Relaxed structures from a DFT study of Hg on Si's site in Si3N4 (P63/m)

They can include metastable forms, forms that only their symmetry keeps from distorting, and reference structures, such as a clean host or a free molecule. Many lattices were held, and may come from another functional. Learned potentials proposed many of the starting structures, and made any amorphous part.

A supercell with the defect (1 Hg, 96 N and 71 Si atoms, charge -3, net moment 1 μB), relaxed in HSE06:
168
Lattice="0 -13.173 0 11.4082 -6.5865 0 -3.8027 6.5865 11.6245" pbc="T T T"
Si 11.162 -17.091 0.725
N 8.608 -15.332 0.726
Si 5.387 -14.665 0.725
Si 10.023 -14.325 0.727
N 5.182 -12.953 0.726
N 8.97 -11.26 0.729
N 1.385 -11.155 0.726
Si 7.414 -10.433 0.727
N -0.01 -8.786 0.729
N 7.494 -8.822 0.725
N 4.733 -8.69 0.727
Si 1.591 -8.148 0.729
Si 6.276 -7.767 0.726
Hg 10.813 -7.017 0.725
N 1.468 -6.425 0.729
N 8.77 -6.162 0.726
N 5.176 -4.596 0.726
Si 3.587 -3.909 0.728
N 1.133 -2.379 0.728
N 3.814 -2.195 0.725
Si 2.403 -1.19 0.728
N 10.342 -17.517 2.201
Si 7.8 -15.811 2.187
N 6.232 -15.083 2.174
N 2.396 -13.392 2.18
N 10.006 -13.39 2.185
Si 5.192 -12.008 2.181
Si 2.209 -11.657 2.173
Si 9.82 -11.645 2.172
N 3.799 -10.977 2.184
N 6.604 -11.044 2.19
Si 4.008 -9.252 2.17
N 2.401 -8.591 2.201
N 6.155 -6.774 2.188
Si 1.415 -5.478 2.18
Si 8.908 -5.379 2.175
Si 5.993 -5.064 2.187
N 0.036 -4.48 2.193
N 2.809 -4.444 2.187
Si 0.236 -2.766 2.224
N 10.151 -8.687 2.34
N 7.542 -4.319 2.259
N 8.617 -15.322 3.642
Si 5.4 -14.678 3.632
Si 10.029 -14.322 3.636
N 5.188 -12.962 3.641
N 1.363 -11.213 3.629
N 8.975 -11.236 3.641
Si -0.224 -10.495 3.634
Si 7.403 -10.492 3.616
N 4.821 -8.76 3.63
Si 1.589 -8.123 3.647
Si 9.235 -8.122 3.574
Si 6.246 -7.742 3.61
N 1.44 -6.401 3.65
N 8.994 -6.37 3.622
Si 3.588 -3.911 3.642
N 3.826 -2.198 3.627
Si 2.44 -1.171 3.638
N -0.002 -8.781 3.664
N 7.616 -8.784 3.664
N 5.165 -4.612 3.652
N 1.121 -2.263 3.668
Si 5.182 -12.011 5.085
Si 2.209 -11.657 5.079
N 3.797 -10.974 5.081
N 6.586 -10.997 5.083
Si 4.023 -9.261 5.079
N 2.43 -8.568 5.099
N -1.394 -6.793 5.096
N 6.194 -6.793 5.083
Si 1.38 -5.43 5.087
Si 8.98 -5.447 5.074
Si -1.591 -5.066 5.084
Si 6.014 -5.068 5.088
N -0.001 -4.392 5.095
N 2.789 -4.423 5.097
N 7.605 -4.389 5.105
Si 0.207 -2.665 5.08
Si 7.816 -2.674 5.088
N 6.236 -1.958 5.078
N -1.364 -1.942 5.111
N 2.391 -0.208 5.086
N -1.023 2.172 5.09
N 8.628 -15.35 6.535
N 5.201 -12.96 6.532
N 1.374 -11.207 6.532
N 8.975 -11.214 6.542
Si -0.213 -10.505 6.538
Si 7.392 -10.498 6.533
N 0.003 -8.787 6.549
N 4.827 -8.76 6.535
N 7.61 -8.784 6.548
Si 1.593 -8.108 6.544
Si 9.204 -8.104 6.536
Si -1.381 -7.746 6.543
Si 6.235 -7.74 6.531
N 1.409 -6.383 6.541
N 9.006 -6.378 6.543
N 5.178 -4.619 6.543
Si 3.594 -3.91 6.546
N 1.023 -2.182 6.547
N 3.806 -2.195 6.52
Si 5.399 -1.513 6.537
Si 2.422 -1.159 6.544
Si 5.18 -12.032 8.003
N 3.802 -10.976 7.969
N 6.581 -10.998 7.984
Si 4.019 -9.264 7.987
N 2.436 -8.549 7.991
N -1.405 -6.795 7.994
N 6.208 -6.79 7.983
Si 1.382 -5.425 7.992
Si -1.595 -5.07 7.995
Si 6.014 -5.064 7.998
N -0.004 -4.392 7.99
N 2.786 -4.413 7.993
N 7.603 -4.387 7.995
Si 0.216 -2.673 7.998
Si 7.81 -2.663 8.003
N -1.374 -1.982 7.991
N 6.24 -1.938 7.962
N 2.389 -0.208 7.992
Si -2.428 1.156 7.992
Si 2.212 1.515 7.99
N -1.015 2.164 7.985
Si 7.381 -10.493 9.441
N 0.025 -8.786 9.445
N 7.602 -8.78 9.423
N 4.815 -8.735 9.432
Si 1.599 -8.093 9.443
Si -1.362 -7.757 9.444
Si 6.228 -7.733 9.441
N 1.389 -6.377 9.435
N -2.441 -4.629 9.447
N 5.171 -4.648 9.442
N 1.019 -2.177 9.449
N 3.812 -2.198 9.409
Si -2.214 -1.535 9.435
N -2.366 0.187 9.432
N 1.364 1.975 9.425
Si -0.215 2.674 9.438
N -2.682 4.326 9.413
Si 3.599 -3.906 9.462
Si 5.431 -1.535 9.5
Si 2.441 -1.158 9.465
N 5.191 0.218 9.454
N 6.347 -2.101 10.734
N 3.74 -10.906 10.816
Si 5.106 -11.965 10.901
N 6.539 -10.93 10.875
Si 3.998 -9.225 10.888
N 2.43 -8.498 10.899
N -1.404 -6.805 10.899
N 6.202 -6.803 10.894
Si 1.389 -5.422 10.895
Si -1.594 -5.07 10.902
Si 6.016 -5.058 10.909
N 2.801 -4.458 10.888
N 7.641 -4.48 10.892
N -0.004 -4.391 10.89
Si 7.841 -2.766 10.857
Si 0.205 -2.665 10.908
N -1.402 -2.005 10.883
N 2.351 -0.188 10.888
Si -2.389 1.108 10.901
Si 2.191 1.522 10.89
N -0.994 2.143 10.892
